First-principles data

| Formula | System | Functional | Mean bond length ⟨r⟩ of the stretching bonds [Å] |
|---|---|---|---|
| α-cristobalite SiO2(101) with 4.9 single silanols per nm² | band of the O-H stretch of weakly hydrogen-bonded OH bonded to Si (the higher in wavenumber of 2 such; one mode per cell) at the reacting site before the step O-Hf(C5H5)2Cl* + H2O → O-Hf(C5H5)2(OH)* + HCl (earlier: HfCp2Cl2 binds at O-H and loses Cl as HCl), 1.6 nm² cell | GGA-PBEsol | 0.978 |